{"compound": "interstitial O near the a-Al2O3/a-SiO2 interface", "system": "d = 2.0 Å from interface 1 into a-Al2O3, bonding: 3 Al (q = +2), 4 Al (q = -2)", "method": "TASK", "remark": "one site in one model; the glass itself may hold the carrier; includes a wider rearrangement of the stack; the defect moves or rebonds away from this site; not converged with the cell's size; an unsure charge correction; the same calculation in HSE06 missed its lab check", "E(+1/-2) − EV, with EV of amorphous Al2O3 [eV]": 0.08}